Computed values

- Cd1 H6 Ru1 Sr1 (Cm): PET-OMAD-S+D3(BJ) (machine-learned potential) Hill shear modulus 31.69 GPa, isotropic Young's modulus in the Voigt–Reuss–Hill (VRH) scheme 79.73 GPa, ν_VRH 0.258, vL (polycrystal) 4.144 km s⁻¹, speed of sound (shear waves, polycrystal) 2.366 km s⁻¹, elastic-constant Debye temperature TD 363.2 K
- LaRu2GeP (I4mm): SevenNet-0 (machine-learned potential) Hill shear modulus 34.64 GPa, isotropic Young's modulus in the Voigt–Reuss–Hill (VRH) scheme 94.50 GPa, elastic stiffness c11 204.1 GPa, elastic stiffness c12 117.7 GPa, elastic stiffness c13 86.19 GPa, elastic stiffness c33 118.5 GPa
- ordered RbCd₀.₅Zn₀.₅Bi (P6̄m2): GGA-PBEsol Hill shear modulus 13.38 GPa, isotropic Young's modulus in the Voigt–Reuss–Hill (VRH) scheme 33.18 GPa, elastic stiffness c11 62.27 GPa, elastic stiffness c12 24.96 GPa, elastic stiffness c13 6.71 GPa, elastic stiffness c33 22.45 GPa
- Ga2 Ir1 (Fm3̄m): PET-OMAD-S (machine-learned potential) Hill shear modulus 30.29 GPa, isotropic Young's modulus in the Voigt–Reuss–Hill (VRH) scheme 84.64 GPa, elastic stiffness c11 172.6 GPa, elastic stiffness c12 120.0 GPa, elastic stiffness c44 33.29 GPa, ν_VRH 0.397
- B7P3As2Sb2 (R3m): PET-OMat-S (machine-learned potential) Hill shear modulus 109.1 GPa, isotropic Young's modulus in the Voigt–Reuss–Hill (VRH) scheme 254.7 GPa, elastic stiffness c11 276.8 GPa, elastic stiffness c12 55.70 GPa, elastic stiffness c13 43.12 GPa, elastic stiffness c33 309.0 GPa
- Sr3As2P (P-62m): PET-OMAD-S (machine-learned potential) Hill shear modulus 24.63 GPa, isotropic Young's modulus in the Voigt–Reuss–Hill (VRH) scheme 61.95 GPa, elastic stiffness c11 71.82 GPa, elastic stiffness c12 30.40 GPa, elastic stiffness c13 26.82 GPa, elastic stiffness c33 71.70 GPa
- C1 Ge3 Si3 Sn1 (Pmm2): GGA-PBEsol Hill shear modulus 57.65 GPa, isotropic Young's modulus in the Voigt–Reuss–Hill (VRH) scheme 141.9 GPa, ν_VRH 0.231, Vickers hardness predicted by an empirical model 8.705 GPa, vL (polycrystal) 5.995 km s⁻¹, speed of sound (shear waves, polycrystal) 3.547 km s⁻¹
- Cr2Fe (Cmcm): MACE-MPA-0 (machine-learned potential) Hill shear modulus 95.43 GPa, isotropic Young's modulus in the Voigt–Reuss–Hill (VRH) scheme 239.4 GPa, ν_VRH 0.254, vL (polycrystal) 6.176 km s⁻¹, speed of sound (shear waves, polycrystal) 3.545 km s⁻¹, elastic-constant Debye temperature TD 517.1 K
- ZrRhPt (P63/mmc): PET-MAD-S 1.6 (machine-learned potential) Hill shear modulus 52.46 GPa, isotropic Young's modulus in the Voigt–Reuss–Hill (VRH) scheme 143.2 GPa, elastic stiffness c11 261.9 GPa, elastic stiffness c12 153.1 GPa, elastic stiffness c13 109.7 GPa, elastic stiffness c33 319.5 GPa
- Al3 Co1 Ge2 Nb3 (P6̄2m): MACE-MPA-0 (machine-learned potential) Hill shear modulus 64.86 GPa, isotropic Young's modulus in the Voigt–Reuss–Hill (VRH) scheme 175.3 GPa, elastic stiffness c11 256.6 GPa, elastic stiffness c12 179.6 GPa, elastic stiffness c13 150.1 GPa, elastic stiffness c33 299.6 GPa
- GaAl4N5 (I-4): GGA-PBEsol Hill shear modulus 116.3 GPa, isotropic Young's modulus in the Voigt–Reuss–Hill (VRH) scheme 292.1 GPa, elastic stiffness c11 323.7 GPa, elastic stiffness c12 116.9 GPa, elastic stiffness c13 156.4 GPa
- TiPd7 (Fm-3m): PET-OMat-S (machine-learned potential) Hill shear modulus 55.72 GPa, isotropic Young's modulus in the Voigt–Reuss–Hill (VRH) scheme 150.3 GPa, elastic stiffness c11 207.3 GPa, elastic stiffness c12 144.3 GPa, elastic stiffness c44 81.61 GPa, ν_VRH 0.348
- CsRb2KAu2Bi2 (Pm): MACE-MPA-0+D3(BJ) (machine-learned potential) Hill shear modulus 6.60 GPa, isotropic Young's modulus in the Voigt–Reuss–Hill (VRH) scheme 17.78 GPa, highest zone-center phonon frequency of the computed cell 156.2 cm^-1, formation energy referenced to the Pm phases of CsK₃Au₂Bi₂ and CsRb₃Au₂Bi₂ -1.345 meV/atom, ν_VRH 0.346, vL (polycrystal) 2.107 km s⁻¹
- Hf2 O6 Pb1 Sr1 (Imm2): MACE-MPA-0 (machine-learned potential) Hill shear modulus 81.67 GPa, isotropic Young's modulus in the Voigt–Reuss–Hill (VRH) scheme 209.5 GPa, ν_VRH 0.283, vL (polycrystal) 5.534 km s⁻¹, speed of sound (shear waves, polycrystal) 3.046 km s⁻¹, elastic-constant Debye temperature TD 418.3 K
- Ga1 Hf3 Ir6 Zn2 (Immm): MACE-MPA-0 (machine-learned potential) Hill shear modulus 84.39 GPa, isotropic Young's modulus in the Voigt–Reuss–Hill (VRH) scheme 225.9 GPa, ν_VRH 0.339, vL (polycrystal) 4.552 km s⁻¹, speed of sound (shear waves, polycrystal) 2.248 km s⁻¹, elastic-constant Debye temperature TD 300.4 K
- SrNbP2O8 (C2/m): GGA-PBEsol Hill shear modulus 38.14 GPa, isotropic Young's modulus in the Voigt–Reuss–Hill (VRH) scheme 96.16 GPa, ν_VRH 0.261, vL (polycrystal) 5.575 km s⁻¹, speed of sound (shear waves, polycrystal) 3.172 km s⁻¹, elastic-constant Debye temperature TD 440.6 K
- Nb1 Pd1 Si1 (P6̄2m): MACE-MPA-0 (machine-learned potential) Hill shear modulus 76.22 GPa, isotropic Young's modulus in the Voigt–Reuss–Hill (VRH) scheme 202.1 GPa, elastic stiffness c11 264.0 GPa, elastic stiffness c12 136.1 GPa, elastic stiffness c13 171.6 GPa, elastic stiffness c33 254.9 GPa
- Al4Sb3As (R-3m): PET-OMAD-S (machine-learned potential) Hill shear modulus 28.60 GPa, isotropic Young's modulus in the Voigt–Reuss–Hill (VRH) scheme 74.97 GPa, elastic stiffness c11 102.8 GPa, elastic stiffness c12 40.42 GPa, elastic stiffness c13 52.07 GPa, elastic stiffness c33 99.17 GPa
- Cs1 In1 O2 (R3̄m): PBEsol+D3 Hill shear modulus 48.59 GPa, isotropic Young's modulus in the Voigt–Reuss–Hill (VRH) scheme 124.8 GPa, elastic stiffness c11 184.2 GPa, elastic stiffness c12 69.91 GPa, elastic stiffness c13 47.74 GPa
- Hf1 Ni1 Zn2 (F4̄3m): MACE-MPA-0 (machine-learned potential) Hill shear modulus 38.87 GPa, isotropic Young's modulus in the Voigt–Reuss–Hill (VRH) scheme 106.0 GPa, elastic stiffness c11 155.1 GPa, elastic stiffness c12 116.6 GPa, elastic stiffness c44 61.92 GPa, ν_VRH 0.363
- Au1 Co4 Lu1 (F4̄3m): MACE-MPA-0 (machine-learned potential) Hill shear modulus 57.51 GPa, isotropic Young's modulus in the Voigt–Reuss–Hill (VRH) scheme 151.5 GPa, elastic stiffness c11 204.9 GPa, elastic stiffness c12 104.6 GPa, elastic stiffness c44 62.98 GPa, ν_VRH 0.317
- Cd3SnTe4 (I-42m): PET-OMat-S (machine-learned potential) (remark: doubtful: the cell is unstable against strain in DFT) Hill shear modulus 6.57 GPa, isotropic Young's modulus in the Voigt–Reuss–Hill (VRH) scheme 18.44 GPa, elastic stiffness c11 40.47 GPa, elastic stiffness c12 28.08 GPa, elastic stiffness c13 27.38 GPa, elastic stiffness c33 40.72 GPa
- Bi1 Fe1 Te1 (P2₁/c): PET-OMat-S (machine-learned potential) Hill shear modulus 52.66 GPa, isotropic Young's modulus in the Voigt–Reuss–Hill (VRH) scheme 131.6 GPa, ν_VRH 0.250, vL (polycrystal) 3.990 km s⁻¹, speed of sound (shear waves, polycrystal) 2.305 km s⁻¹, elastic-constant Debye temperature TD 272.2 K
- ordered LaSn₀.₇₅Ge₀.₂₅ (Cm): SevenNet-l3i5 (machine-learned potential) Hill shear modulus 18.30 GPa, isotropic Young's modulus in the Voigt–Reuss–Hill (VRH) scheme 49.01 GPa, highest zone-center phonon frequency of the computed cell 139.8 cm^-1, formation energy referenced to the Cmcm phases of LaSn and LaGe 18.92 meV/atom, ν_VRH 0.339, vL (polycrystal) 3.382 km s⁻¹